DFT results

## orthorhombic Fe3Li2O8V (Imm2)
r2SCAN+U results
enthalpy of formation: -2.00 eV/atom

## orthorhombic FeSb2Zr2 (Pmc2_1)
r²SCAN results
enthalpy of formation: -0.58 eV/atom